Calculations on the reaction CH3C(CH)O* → CH3CO* + CH* on Ir(211) with rev-vdW-DF2 (remark: not checked against measurements) yield a reaction energy (each species adsorbed separately) of -0.50 eV.

With r2SCAN+rVV10//rev-vdW-DF2, we obtain for the reaction CH* → C* + H* on Si-terminated hexagonal MoSi2(10-11) (remark: not checked against measurements) a reaction energy (each species adsorbed separately) of 0.12 eV.

Calculations on the surface reaction TiBr2_ads → TiBr_ads + Br_ads on TiN(100), N/Ti termination with rev-vdW-DF2 (remark: this method puts whole depositions too far uphill) yield a reaction energy (each species adsorbed separately) of 1.37 eV.

With rev-vdW-DF2, we obtain for the reaction CH3C(CH)CH* → CH3CCH* + CH* on Al/Rh-terminated RhAl(110) (remark: not checked against measurements) a reaction energy (each species adsorbed separately) of 0.14 eV.

With RPBE//rev-vdW-DF2, we obtain for the reaction Sc(cyclo[C(CH2)CHCHCHCH])* → Sc* + cyclo[C(CH2)CHCHCHCH]* on Al/Sc-terminated Al3Sc(111) precovered with 12.1 N per nm² (periodic surface cell of 1.16 square nanometres) (remark: this method puts whole depositions too far uphill; the surface itself rearranges; the layer rearranges into a lower form than its reference; the layer rearranges into a higher form than its reference, and a lower one may exist; the layer has a lower arrangement that the search missed; may include a further rebuilding of the surface) a reaction energy (each species adsorbed separately) of 0.10 eV.

With RPBE//rev-vdW-DF2, we obtain for the reaction Ru(PhEt)(chd)* → Ru(cyclo[C(CHCH3)CHCHCHCHCH])(chd)* + H* on Ru(0001) (PhEt: ethylbenzene, chd: 1,3-cyclohexadiene) (remark: this method puts whole depositions too far uphill) a reaction energy (each species adsorbed separately) of -1.37 eV.

With optB88-vdW//r2SCAN+rVV10, we obtain for the reaction O-H* + Mo(NMe2)4 → O-Mo(NMe2)3* + HNMe2 (Mo(NMe2)4 = tetrakis(dimethylamido)molybdenum) on β-Si3N4(0001) surface terminated with 6.0 OH nm⁻² and 6.0 NH nm⁻² (1.50 nm² periodic slab model) (remark: not checked against measurements; the slab has a lower form) a reaction energy (from the separated reactants to the separated products) of -1.10 eV.

Calculations on the reaction Ru(tmm)(CO)3 → Ru(tmm)(CO)2* + CO (Ru(tmm)(CO)3 = tricarbonyl(trimethylenemethane)ruthenium) at a full inhibitor layer of (dimethylamino)trimethylsilane (bound by SiMe3(NMe2) + H* → SiC3H9* + C2H7N; 2.5 per nm²) on model ruthenium native oxide, disordered RuO2 on Ru(0001), OH density 3.8 per nm² (1.57 nm² periodic slab model) with r2SCAN+rVV10 (remark: not checked against measurements; a surface atom is drawn up, over an unknown barrier; one patch of a glass that a learned potential made) yield a reaction energy (from the separated reactants to the separated products) of 1.65 eV.

With PBE0-D3(BJ) on r2SCAN+rVV10 geometries, we obtain for the reaction Si-CH3 + H2 → Si-H + CH4 of one molecule with one Si-CH3 bond in organosilicate glass (SiCOH) with two methyl groups to three Si (modelled as Si27C18O45H54) (lowest found in a search over such bonds) (remark: the same calculation in r2SCAN+rVV10 missed its lab check on reaction energies; the glass is a bond-switching model) a reaction energy (from the free gas and the empty glass, with the by-product removed to the gas, negative if favourable) of -0.20 eV.

Calculations on the reaction O-H* + benzaldehyde → O-(benzaldehyde·H)* on methylated amorphous SiO2 (a model of SiOCH), with 2.8 Si-CH3 and 1.4 OH per nm² (1.45 nm² cell) with rev-vdW-DF2//r2SCAN+rVV10 (remark: not checked against measurements; one patch of a glass that a learned potential made; the slab may have a lower form) yield a reaction energy (from the separated reactants to the adsorbed products) of -0.49 eV.

Calculations on the reaction O-H* + Hf(NMe2)4 → O-Hf(NMe2)3* + HNMe2 (Hf(NMe2)4 = tetrakis(dimethylamido)hafnium) at a full inhibitor layer of 3-hexyne (bound by hexyne + H* → C6H11*; 2.7 per nm²), less one molecule per cell, on amorphous TiO2 surface with an OH density of 4.1 nm⁻² (1.46 nm² periodic slab model) with rev-vdW-DF2//r2SCAN+rVV10 (remark: not checked against measurements; one patch of a glass that a learned potential made; the separated products may be too high) yield a reaction energy (from the separated reactants to the separated products) of -1.54 eV.

Calculations on SiI2N(CH3)2* → SiIN(CH3)2* + I* on Si-terminated TiSi(210) (b < c < a) with rev-vdW-DF2 (remark: not checked against measurements) yield a reaction energy (each species adsorbed separately) of -0.29 eV.

With HSE06-D3(BJ)//r2SCAN+rVV10, we obtain for the etch step HCl(g) → Cl (on 1 Al) + H (on 1 O) (HCl splitting its H-Cl bond, starting over Al and O) on clean α-Al2O3(0001) (in-plane supercell area: 1.37 nm2) (remark: not checked against measurements) a reaction energy (from the separated reactants to the product) of -2.28 eV.

Calculations on the reaction Ti(N(CH3)2)2Cl2* + H* → Ti(N(CH3)2)2Cl* + HCl* on Al-terminated Al3Ti(110) with rev-vdW-DF2 (remark: this method puts whole depositions too far uphill) yield a reaction energy (each species adsorbed separately) of 1.48 eV.

With r2SCAN+rVV10, we obtain for the reaction WCl5 → WCl5* (between the inhibitors) at a full inhibitor layer of bis(dimethylamino)dimethylsilane (bound by SiMe2(NMe2)2 → SiC4H12N* + C2H6N*; 1.3 per nm²) on bare W(110) surface (1.48 nm² periodic slab model) (remark: not checked against measurements) a reaction energy (from the separated reactants to the adsorbed products) of -3.65 eV.

Calculations on the reaction OH* + CF3COOH → O2CCF3* + H2O (surface group's replacement) on hydroxylated monoclinic HfO2(-111), with 2.3 terminal OH and 2.3 bridging OH per nm² (1.31 nm² cell) with ωB97M-V//r2SCAN+rVV10 (remark: not checked against measurements) yield a reaction energy (from the separated reactants to the separated products) of -1.00 eV, a reaction energy (from the separated reactants to the separated products, at the best site found) of -1.31 eV, a reaction energy (from the separated reactants to the adsorbed products, before desorption) of -2.20 eV and a desorption energy of the gaseous product of 1.21 eV.

With RPBE//rev-vdW-DF2, we obtain for CHCHCHCCHC* → CCHCHCCHC* + H* on Rh(111) (remark: not checked against measurements) a reaction energy (each species adsorbed separately) of -0.24 eV.

Calculations on SiI2(CH3)2* → SiI(CH3)2* + I* on Cu(111) with RPBE//rev-vdW-DF2 (remark: not checked against measurements; an adsorbate has partly split) yield a reaction energy (each species adsorbed separately) of -0.89 eV.

With r2SCAN+rVV10, we obtain for the reaction Mg(C5H5)2(g) + H* → MgC5H5* + C5H6(g) (exchange with a surface group; the molecule's C atom bonds to the surface group's H atom, and the rest of the molecule stays on the surface) at a surface Al atom on hydrogen-terminated AlN(0001) surface (fractional H surface coverage 0.75, slab supercell with 1.00 nm² surface area per side) (remark: not checked against measurements; the product isn't quite the equation's) a reaction energy (from the separated reactants to the adsorbed products, before desorption) of -2.65 eV.

Calculations on the reaction acac* → CH3C(CH)O* + CH3CO* on Ni/Si-terminated NiSi(111) (acac: acetylacetonate) with rev-vdW-DF2 (remark: not checked against measurements) yield a reaction energy (each species adsorbed separately) of -0.45 eV.

With RPBE//rev-vdW-DF2, we obtain for the carbon-depositing step CH2C(C)O* → CH2CO* + C* on the (111) face of platinum (remark: not checked against measurements) a reaction energy (each species adsorbed separately) of -0.22 eV.

With RPBE//r2SCAN+rVV10, we obtain for the etch step *CoBr + *Br → CoBr2(g) (the Co is an adatom, and takes Br from the terrace) on (0001) surface of cobalt carrying 1.2 Br per nm² on the terrace (in-plane supercell area: 0.84 nm2) (remark: not checked against measurements) a reaction energy (to the adsorbed products, before desorption) of 0.14 eV.

Calculations on the surface reaction CH3NH(ads) → CH2NH(ads) + H(ads) on ScSi(010) with mixed Sc/Si termination (c < a < b) with rev-vdW-DF2 (remark: not checked against measurements) yield a reaction energy (each species adsorbed separately) of 0.60 eV.

With rev-vdW-DF2, we obtain for the surface reaction CHNH2(a) → NH2(a) + CH(a) on ZrSi2(021) terminated by Si (cell with c < a < b) (remark: not checked against measurements) a reaction energy (each species adsorbed separately) of -1.45 eV.